{"compound": "the reaction CH3CH(CH3)CH3* → CH3CH(CH2)CH3* + H* on Al-terminated γ-TiAl(110) precovered with 4.4 Al(CH3) per nm²", "system": "1.37 nm² cell", "method": "harmonic transition-state theory on r2SCAN+rVV10//rev-vdW-DF2", "remark": "the same calculation in rev-vdW-DF2 missed its lab check on clean surfaces' barriers; the slab's lower magnetic state isn't used", "log₁₀ of the forward rate constant k_f (s⁻¹) at 200 °C": -6.1, "log₁₀ of the forward rate constant k_f (s⁻¹) at 300 °C": -3.0, "log₁₀ of the forward rate constant k_f (s⁻¹) at 400 °C": -0.8, "base-10 logarithm of the per-site reverse rate constant in s⁻¹ at 300 °C and unit coverages": 5.5, "log10 of the reactive sticking coefficient at 300 °C, neglecting site blocking by the layer": -16.1}